Task: estimate the r2SCAN+U result for cubic B₇ClMn₃O₁₃ boracite (remark: has imaginary modes).
Answer: most negative phonon frequency -92 cm^-1 and ω_max 1276 cm^-1

Task: estimate the r2SCAN result for LiNa₃O₆TeZn (No. 5) (at 300 K).
Answer: median mean free path of heat-carrying phonons 25 nm, κ-weighted median phonon speed 3.5 km s⁻¹ and median relaxation time of heat-carrying phonons 6.1 ps

Q: What does r2SCAN+U and HSE06 give for AgAs₂MnO₇ (No. 5)?
A: The frequency of the most intense IR-active phonon is 697 cm^-1, the highest infrared intensity among the vibrational modes is 3032 km/mol, the total intensity of the IR-active modes is 8848 km/mol and the maximum polar-mode LO frequency ω_LO is 933 cm^-1.

Task: estimate the r2SCAN + spin-orbit coupling result for holes in KPO3NH3 (P21/c) (remark: The holes are so heavy that they may hop rather than move in bands, which the calculation assumes).
Answer: thermopower at 300 K for a doping level of 1e+18 cm⁻³ 802 uV/K, thermopower at 300 K for a doping level of 1e+19 cm⁻³ 603 uV/K, thermopower at 300 K for a doping level of 1e+20 cm⁻³ 405 uV/K and thermopower at 300 K for a doping level of 1e+21 cm⁻³ 210 uV/K